First-principles data

Within DFT (r2SCAN), the (111) surface plane of SnCd4Li5Sb3 (P-42m, tetragonal) (remark: may be polar) is found to have a γ_surf of 0.45 J m-2.
Within r²SCAN+rVV10, the (011) surface plane of Ag2Ti2VO10P (Pna21, orthorhombic) (remark: perhaps lowered by a distortion) is found to have a γ_surf of 0.87 J m-2.
The (010) surface plane of Sn2ZrSe4 (Pbam, orthorhombic) was studied in r²SCAN+rVV10, where its γ_surf equals 0.20 J m-2.
Within r²SCAN+U, the (100) surface plane of GeV2O4 (Fd-3m, cubic) is found to have a γ_surf of 1.05 J m-2.
Within r²SCAN+rVV10, the (10-17) surface of SnGe4Se5 (R3m) is found to have a γ_surf of 0.40 J m-2.
Within r²SCAN+rVV10, the (011) surface plane of CuNdCsTe3 (P21/m, monoclinic) (remark: perhaps lowered by a distortion) is found to have a γ_surf of 0.38 J m-2.
Within DFT (r2SCAN), the (001) surface plane of Mo3Ta3N4 (P4mm, tetragonal) is found to have a γ_surf of 1.36 J m-2.
The (20-1) surface plane of In4CdAg3 (P1, triclinic) was studied in r²SCAN+rVV10, where its γ_surf equals 0.77 J m-2.